## Sc4SiPS2 (I-4m2, no. 119), (100) facet, slab thickness = 13.1 Å
HISS results
remark: doubtful
work function φ: 3.37 eV

## BaIrAs2 (Cmcm, no. 63), (001) facet, slab thickness = 6.8 Å
r²SCAN+D3(BJ) results
DOS within ~0.2 eV of E_F: 0.789 states/eV per atom

## Sr2AgPdAu8 (P-6m2, no. 187)
hybrid DFT (HSE06) results
theoretical electronic band gap: 0.00 eV

## AlB3N4 (R3m, no. 160), (11-20) facet, slab thickness = 6.7 Å
BEEF-vdW results
valence band maximum below the vacuum level: 5.62 eV